rutile TiO2 codoped with 1 Ga_Ti and 1 Ta_Ti per 16 f.u., lowest arrangement found, stress-free, space group Fmmm, the ideal rutile cell's axes a ≤ b, single domain at 0 K and fixed strain by r2SCAN+rVV10 with PBEsol's Born charges and ε∞ (remark: this method missed its lab check; functionals disagree over twofold along one direction; undoped rutile TiO2 comes out much too soft) -> lowest principal value of the static dielectric constant κ 260, intermediate principal value of the static permittivity tensor 314, max. principal static k-value 325